Compound & Case & Theory & Result \\
\hline
F/α-cristobalite SiO2(101) at a coverage of 4.9 nm⁻² & etch step (*O)3SiF + CF4(g) → (*O)2SiF2 + *OCF3 (CF4 breaking the Si-O back bond), periodic slab with a lateral area of 1.63 nm² & r²SCAN+rVV10 & r(Si–F) (newly formed bond, product) 1.56 Å; r(O–C) (newly formed bond, product) 1.36 Å \\
Si(100)-(2×1), with one F on each dimer atom & etch step F(g) → F (on its neighbour Si), with the surface's Si-Si parted (the first reaction of F• near the Si-Si back bond of (*Si)2SiF2; once the site has reacted with 1 F2), 1.18 nm² cell & r²SCAN+rVV10 & length of the Si–F bond formed in the reaction, in the product geometry 1.65 Å \\